## cubic Cd₆SnO₈ (space group Fm3̄m)
r2SCAN meta-GGA results
volume: 13.7 Å³ per atom

## tetragonal Sr₂MnPd₃Ge₄ (space group P4̄m2)
r2SCAN meta-GGA results
mean Bader basin volume (Sr): 18.3 Å³
mean Bader basin volume (Mn): 15.0 Å³
mean Bader basin volume (Pd): 22.0 Å³
mean Bader basin volume (Ge): 20.5 Å³